DFT results

DFT-HSE06 gives zinc-blende Si0.5Ge0.5 ((110) biaxial strain, ε = +1%) a computed VBM–CBM gap of 1.04 eV. Experimentally, Si0.5Ge0.5 (alloy, amorphous) has an optical gap of 1.45 eV (film, hydrogenated a-Si,Ge:H, about 50 at.% Ge, glow discharge, Tauc plot).

EAM (force field) predicts that CuAl7 (#225) has a mean atomic volume of 16.0 Å³/atom.

DFT-r2SCAN predicts that TiPtNiZn (#22) has a mean atomic volume of 13.5 Å³/atom.

DFT-r2SCAN gives CaAuP (#194) a computed VBM–CBM gap of 0.00 eV.

DFT-HSE06 predicts that Sr4MnCuO6 (#12) has a mean atomic volume of 15.0 Å³/atom.

DFT (LDA) predicts that CoNiZnGe (I-4m2) (remark: doubtful: it includes the strain energy of another functional's geometry) has a formation energy per atom of -0.25 eV/atom.

DFT-HSE06 gives Zr3N4 (zirconium(IV) nitride) (#12) a computed VBM–CBM gap of 1.75 eV. Experimentally, Zr3N4 (phase not stated) has a band gap of 2.2 eV (approximate value).

Stillinger-Weber (force field) gives Cd5SSeTe3 (R3m) (+1.6% uniaxial strain along [0001]) (remark: without LO-TO splitting) a highest-frequency Γ mode without LO–TO splitting of 337 cm⁻¹.